Computed values

FeCo3 (space group P-3m1), (10-10) facet, film thickness 6.4 Å; GGA-PBEsol; average nearest-neighbor distance: 2.399 Å; film thickness measured between the outermost atomic centers: 5.220 Å; shortest interatomic contact: 2.377 Å
MgPd5Ag4 (space group P4/mmm), (101) surface, 12.3 Å film; r2SCAN+rVV10; surface energy per unit area: 1.8 J m⁻²
LiNbO3-type magnesium metatitanate (space group R3c), Ir_Ti defect, dopant: Ir, 25%; DFT-LDA; calculated HOMO-LUMO energy gap ΔE_HL: 0.000 eV
ScMnPt2 (space group I4/mmm); r2SCAN meta-GGA; ΔH_f: -1.0 eV per atom
YIn7 (space group Fm-3m), neutral In_Y defect, 32-atom supercell; r2SCAN meta-GGA; mean outward relaxation of the nearest neighbours around the defect: -0.003 Å; maximum change in position of a host atom: 0.033 Å
Fe2Co3Ge (space group P-3m1); GGA-PBEsol; density of electronic states g(E) within roughly 0.2 eV on either side of the Fermi level: 0.863 states/eV per atom; spin polarisation in the vicinity of the Fermi level: -57.14 %; isotropic shear modulus μ (Hill approximation): 87.66 GPa; VRH-averaged elastic modulus E: 230.5 GPa; elastic stiffness constant C11: 355.1 GPa; elastic stiffness constant C12: 135.3 GPa
Co5CuGa4 (space group P4/mmm), (110) surface, 8.0 Å film; HSE12s (remark: doubtful: it includes the strain energy of another functional's geometry); surface energy per unit area: 0.2 J m⁻²
Ga2Al4P3As3 (space group P3m1), Hg_Al defect (site 4 of 4), 1 out of 16; TASK (remark: doubtful: the moment doesn't fit the electron count, so bands are partly filled on this k-mesh); net μ_spin per cell: 0.559 μ_B; highest spin magnetic moment among all atomic sites: 0.069 μ_B
NbW4Mo (space group Cmm2), (010) surface, 13.4 Å film; SevenNet-0 (machine-learned potential); surface energy per unit area: 2.9 J m⁻²
Pt3Cu2 (space group R-3m); PET-MAD-S 1.6 (machine-learned potential) (remark: without LO-TO splitting); highest-frequency Γ mode without LO–TO splitting: 244 1/cm
chalcopyrite copper aluminium diselenide, Ni_Cu defect, dopant: Ni, 25%; GGA-PBEsol; calculated HOMO-LUMO energy gap ΔE_HL: 0.000 eV
BaRu2BP (space group I4mm), (100) facet, film thickness 4.0 Å; TM (remark: doubtful: it includes the strain energy of another functional's geometry); surface energy per unit area: 1.9 J m⁻²
TaW2Re4 (space group I4mm); GGA-PBEsol; mean atomic volume: 15 Å³ per atom
TiRh2Pd (space group P4/mmm); rev-vdW-DF2; density of electronic states g(E) within roughly 0.4 eV on either side of the Fermi level: 0.837 states/eV per atom
Nb2C (space group P-3m1), Ru substituting for Nb, 1 in 18; SevenNet-l3i5 (machine-learned potential); ΔE_sub: 1.0 eV
FeCuAl (space group P4/nmm), (100) facet, film thickness 4.4 Å; HSE06 hybrid DFT; net magnetization: 1.0 μB per atom
Pt7Cu (space group Fm-3m), Sn substituting for Pt (next to 2 Cu and 10 Pt), 1 in 28; HSE06 hybrid DFT (remark: doubtful); ΔE_sub: -1.7 eV
Ca2LaIn9 (space group P4/mmm), Mg substituting for Ca, 1 in 4; r2SCAN meta-GGA; density of electronic states g(E) within roughly 0.4 eV on either side of the Fermi level: 0.459 states/eV per atom
ScHfAg (space group Pnma); GGA-PBEsol (remark: without LO-TO splitting); highest-frequency Γ mode without LO–TO splitting: 223 1/cm
Pd4Au5 (space group Immm), (010) facet, film thickness 8.5 Å; EAM (force field); surface energy per unit area: 1.4 J m⁻²
AgSb3Te4 (space group I4/mmm); GGA-PBEsol; density of electronic states g(E) within roughly 0.4 eV on either side of the Fermi level: 0.470 states/eV per atom
La2AgSi2 (space group C2/m), (010) facet, film thickness 4.4 Å; PET-OMAD-S (machine-learned potential); surface energy per unit area: 1.0 J m⁻²
SrZn2Sn2 (space group P21/m); PET-OMAD-S (machine-learned potential); mean atomic volume: 24 Å³ per atom
Cs2SnSb2 (space group C2/c), neutral V_Sb defect, 30-atom supercell; r2SCAN meta-GGA; net μ_spin per cell: 1 μ_B; highest spin magnetic moment among all atomic sites: 0.137 μ_B
YPo (space group Fm-3m), (001) facet, film thickness 6.2 Å; GGA-PBEsol; calculated band-gap energy: 0.0 eV
Sr3NBi (space group Pm-3m); SCAN; mean atomic volume: 29 Å³ per atom
SrCaAg4Ge2S8 (space group P222); HSE06 hybrid DFT; median optical transition energy: 6.840 eV; E_mix (ref. SrAg2GeS4 and CaAg2GeS4, both I222): 3.617 meV/atom
YCo4Al (space group P-6m2), Pt substituting for Co (6-fold site), 1 in 24; r2SCAN+rVV10; ΔE_sub: -0.9 eV
NbO-type molybdenum mononitride, neutral V_N defect, 24-atom supercell; r2SCAN meta-GGA; mean outward relaxation of the nearest neighbours around the defect: 0.084 Å; maximum change in position of a host atom: 0.084 Å
TiSiC2 (space group R3m); PET-MAD-S 1.6+D3(BJ) (machine-learned potential); mean atomic volume: 12 Å³ per atom
IrAl5 (space group I4/mcm), neutral Kr_i defect, 24-atom supercell; r2SCAN+SOC; density of electronic states g(E) within roughly 0.4 eV on either side of the Fermi level: 0.231 states/eV per atom
NbNi (space group P4/mmm), (110) surface, 3.8 Å film; HISS+SOC; calculated band-gap energy: 0.0 eV